DFT results

COOH(ads) → COH(ads) + O(ads) on the Ru(10-15) surface; rev-vdW-DF2; d(O–C) at the transition state for the bond being cleaved: 1.91 Å; magnitude of the TS imaginary frequency with the slab atoms held fixed: 432 1/cm; net adsorbate charge at the transition state from Bader analysis: -0.88 e; ΔZPE‡ (forward): -0.09 eV
CF3CO(ads) → CCF3(ads) + O(ads) on the Ir(111) surface; rev-vdW-DF2; d(O–C) at the transition state for the bond being cleaved: 1.84 Å; magnitude of the TS imaginary frequency with the slab atoms held fixed: 504 1/cm; net adsorbate charge at the transition state from Bader analysis: -0.90 e; ΔZPE‡ (forward): -0.07 eV
HCOOH(ads) → CHOH(ads) + O(ads) on the Mo(321) surface; rev-vdW-DF2; d(O–C) at the transition state for the bond being cleaved: 1.80 Å; magnitude of the TS imaginary frequency with the slab atoms held fixed: 484 1/cm; net adsorbate charge at the transition state from Bader analysis: -1.23 e; ΔZPE‡ (forward): -0.07 eV
cyclo[CH(O)CH2CH2CHCHCH2CH2CH]* → cod* + O* on Rh(211), cod: 1,5-cyclooctadiene; rev-vdW-DF2; d(O–C) at the transition state for the bond being cleaved: 1.97 Å; magnitude of the TS imaginary frequency with the slab atoms held fixed: 466 1/cm; net adsorbate charge at the transition state from Bader analysis: -0.57 e; ΔZPE‡ (forward): -0.01 eV